DFT results

a calculation of effective masses (r²SCAN on HSE06's structure, without spin-orbit coupling) predicts that cubic Mg<sub>2</sub>Si has a splitting between the spin-up and spin-down valence band maxima of 0.00 eV and a larger of mean m<sub>e</sub>* and mean m<sub>h</sub>* at the r²SCAN level of 0.38 m0.